DFT results

Electron transport in Sc2S3 in C2/m, #12 was studied in r²SCAN with spin–orbit coupling, where its S at carrier concentration 1e+18 cm⁻³ and T = 300 K equals -512 uV/K, its S at carrier concentration 1e+19 cm⁻³ and T = 300 K equals -319 uV/K, its S at carrier concentration 1e+20 cm⁻³ and T = 300 K equals -149 uV/K and its S at carrier concentration 1e+21 cm⁻³ and T = 300 K equals -36 uV/K. C8H10Br2MnN4O2 in C2/c, #15 was studied in r²SCAN+rVV10 (remark: without LO-TO splitting), where its maximum zone-center phonon frequency (no LO-TO splitting) equals 3657 cm⁻¹. Within r²SCAN+rVV10, pyrite-type MgTe2 (at 600 K) is found to have a median mean free path (MFP) of heat-conducting phonons of 14 nm, a median vg of heat-carrying phonons of 1.3 km/s and a median τph (heat carriers) of 12 ps. Within r²SCAN+U, rhodochrosite (MnCO3) in R-3c, #167 is found to have a maximum phonon wavenumber of 1554 cm⁻¹, an ωLO,max at Γ of 1554 cm⁻¹, an average phonon wavenumber of 550 cm⁻¹, a Debye temperature from the mean lattice vibrational frequency of 1054 K, a width of the largest phonon bandgap of 320 cm⁻¹ and an energy of zero-point lattice vibrations of 102.2 meV/atom. Cu2ZnSiTeSe3 in Cm was studied in DFT-r2SCAN, where its static dielectric constant ε0 equals 11. Within r²SCAN+U and HSE06, ScNiZnO4 in C2/c, #15 is found to have a highest polar longitudinal optical phonon frequency of 673 cm⁻¹. Within r²SCAN with spin–orbit coupling, electron transport in Ba3Nb2O18P4 in P-1, #2 (remark: The electrons are so heavy that they may hop rather than move in bands, which the calculation assumes) is found to have a maximum power factor per unit relaxation time (PF/τ) at 300 K of 5.9 ×10¹⁰ W/(m K² s), a maximum power factor per unit relaxation time (PF/τ) at 600 K of 4.5 ×10¹⁰ W/(m K² s) and a maximum power factor per unit relaxation time (PF/τ) at 900 K of 3.3 ×10¹⁰ W/(m K² s). RbCr5S8 in C2/m (at 300 K) was studied in DFT-r2SCAN, where its lattice contribution to the thermal conductivity along a within one grain of size 100 nm equals 2.3 W/(m K), its b-axis lattice thermal conductivity of a single 100 nm grain equals 8.7 W/(m K) and its grain-interior phonon thermal conductivity parallel to c at 100 nm grain size equals 1.8 W/(m K).